First-principles data

When the band of the Si-H stretch of SiH bonded to B and two Si (one mode per cell) at the reacting site after the step BH3(g) + H* → BH2* + H2(g) (at a surface Si atom) on Si(001)-(2×1) surface covered with adsorbed hydrogen (2.4 nm² cell) is calculated with DFT (PBEsol) (remark: not checked against measurements; the product may have lower forms; rough, from few k-points), the infrared intensity per cell, sum of the two in-plane polarizations is 83 km/mol.
When the band of the scissor of SiH2 bonded to I and O (one mode per cell) at the reacting site before the step O-SiH2I* + H2O → O-SiH2(OH)* + HI (earlier: SiH2I2 binds at O-H and loses I as HI) on α-cristobalite SiO₂(101) surface with 4.9 single silanol groups per nm² (1.6 nm² cell) is calculated with DFT (PBEsol) (remark: not checked against measurements; rough, from few k-points), the infrared intensity per cell, sum of the two in-plane polarizations is 78 km/mol.